First-principles data

formula	symmetry	method	result
orthorhombic F6GaMgTl	Imma	r²SCAN shifted to the HSE06 gap with spin–orbit coupling	refractive index along the a axis at 589 nm 1.57; refractive index along the b axis at 589 nm 1.58; refractive index n in the crystallographic c direction at λ = 589 nm 1.58
tetragonal Cu2S4SiSr	I-42m	r²SCAN shifted to the HSE06 gap	n(E ⊥ c) at 589 nm 2.64; refractive index n in the crystallographic c direction at λ = 589 nm 2.44
rhombohedral CdF6Mo	R-3	r²SCAN+U shifted to the HSE06 gap	n(E ⊥ c) at 589 nm 1.61; refractive index n in the crystallographic c direction at λ = 589 nm 1.63
orthorhombic NNd3S3	Pnma	r²SCAN shifted to the HSE06 gap	refractive index along the a axis at 589 nm 2.74; refractive index along the b axis at 589 nm 2.74; refractive index n in the crystallographic c direction at λ = 589 nm 2.73
KNa4FeO4	Pbca	r²SCAN+U shifted to the HSE06 gap	refractive index along the a axis at 589 nm 1.74; refractive index along the b axis at 589 nm 1.73; refractive index n in the crystallographic c direction at λ = 589 nm 1.75
RbZnBr3	Cmc21	r²SCAN+rVV10 shifted to the HSE06 gap	refractive index along the a axis at 589 nm 1.85; refractive index along the b axis at 589 nm 1.79; refractive index n in the crystallographic c direction at λ = 589 nm 1.80
Tl3TiOF5	P1	r²SCAN shifted to the HSE06 gap	refractive index n for 589 nm light polarised at 34° to the c axis 1.89; refractive index at 589 nm for light polarized at 41° to b 1.91; refractive index at 589 nm in a direction 18° from the a axis 2.02
trigonal Mo3S4Se2	P3m1	r²SCAN+rVV10 shifted to the HSE06 gap	n(E ⊥ c) at 589 nm 4.87; refractive index n in the crystallographic c direction at λ = 589 nm 3.20
monoclinic C2HAgN4O2	P2_1/c	r²SCAN+rVV10 shifted to the HSE06 gap	refractive index at 589 nm in a direction 14° from the a axis 1.74; refractive index n for 589 nm light polarised at 15° to the c axis 2.20; refractive index along the b axis at 589 nm 2.23
GaHTe	Cm	r²SCAN+rVV10 shifted to the HSE06 gap	refractive index n in the crystallographic c direction at λ = 589 nm 2.67; refractive index at 589 nm nearly normal to the ac plane 2.98; index of refraction at 589 nm approximately perpendicular to the bc-plane 2.99
monoclinic Ca2IN2	C2/c	r²SCAN shifted to the HSE06 gap	refractive index along the b axis at 589 nm 2.12; refractive index n for 589 nm light polarised at 8° to the c axis 1.98; index of refraction at 589 nm approximately perpendicular to the bc-plane 2.27
NaNi2IO6	R3	r²SCAN+U shifted to the HSE06 gap	n(E ⊥ c) at 589 nm 1.99; refractive index n in the crystallographic c direction at λ = 589 nm 1.98
orthorhombic Al2SeTe2	Imm2	r²SCAN+rVV10 shifted to the HSE06 gap	refractive index along the a axis at 589 nm 2.74; refractive index along the b axis at 589 nm 2.74; refractive index n in the crystallographic c direction at λ = 589 nm 2.73
tetragonal CuIn2PS2	I-4m2	r²SCAN shifted to the HSE06 gap	n(E ⊥ c) at 589 nm 2.98; refractive index n in the crystallographic c direction at λ = 589 nm 3.03
rhombohedral Li3Se8Tm3Zr	R-3m	r²SCAN shifted to the HSE06 gap	n(E ⊥ c) at 589 nm 3.01; refractive index n in the crystallographic c direction at λ = 589 nm 2.66
RbMgMoCl6	P312	r²SCAN+U+rVV10 shifted to the HSE06 gap	n(E ⊥ c) at 589 nm 1.77; refractive index n in the crystallographic c direction at λ = 589 nm 1.75
Ruddlesden-Popper Al2La2O7Sr	-	r²SCAN shifted to the HSE06 gap	n(E ⊥ c) at 589 nm 1.97; refractive index n in the crystallographic c direction at λ = 589 nm 2.00
trigonal Cl8Cs3KMg2	P-3m1	r²SCAN+rVV10 shifted to the HSE06 gap	n(E ⊥ c) at 589 nm 1.59; refractive index n in the crystallographic c direction at λ = 589 nm 1.61
monoclinic AlBr2Cl2Cu	C2	r²SCAN+rVV10 shifted to the HSE06 gap	refractive index at 589 nm in a direction 21° from the a axis 1.81; refractive index along the b axis at 589 nm 1.83; refractive index n for 589 nm light polarised at 25° to the c axis 1.83
orthorhombic CaCuLaS2Te	Cmcm	r²SCAN+rVV10 shifted to the HSE06 gap	refractive index along the a axis at 589 nm 2.81; refractive index along the b axis at 589 nm 2.78; refractive index n in the crystallographic c direction at λ = 589 nm 2.85
monoclinic FMoO4Sc	C2/m	r²SCAN shifted to the HSE06 gap	refractive index at 589 nm in a direction 25° from the a axis 1.85; refractive index n for 589 nm light polarised at 54° to the c axis 1.86; refractive index along the b axis at 589 nm 1.91
orthorhombic Fr2H3K	Immm	r²SCAN+rVV10 shifted to the HSE06 gap	refractive index along the a axis at 589 nm 1.83; refractive index along the b axis at 589 nm 1.84; refractive index n in the crystallographic c direction at λ = 589 nm 1.83
monoclinic Te3Y2	C2/m	r²SCAN shifted to the HSE06 gap with spin–orbit coupling	refractive index n for 589 nm light polarised at 4° to the c axis 3.74; refractive index along the b axis at 589 nm 3.81; index of refraction at 589 nm approximately perpendicular to the bc-plane 3.82
monoclinic Cs2NpS6Sc2	C2/m	r²SCAN+rVV10 shifted to the HSE06 gap	refractive index along c* at a wavelength of 589 nm 2.13; refractive index along the a axis at 589 nm 2.31; refractive index along the b axis at 589 nm 2.32